First-principles data

PBEsol predicts that Al,W co-doped antipolar orthorhombic Pbca ZrO2 with 12.5% Al and 6.25% W on the cation sites (zero stress, one Zr26Al4W2O64 special quasirandom structure (SQS)) (remark: not checked against measurements) has an energy relative to the monoclinic phase of 90.4 meV per formula unit.

PBEsol gives La,P co-doped antipolar orthorhombic Pbca Hf0.5Zr0.5O2 with 9.38% La and 9.38% P on the cation sites (zero stress, one Hf13Zr13La3P3O64 special quasirandom structure (SQS)) (remark: not checked against measurements) an energy relative to the monoclinic phase of 36.3 meV per formula unit.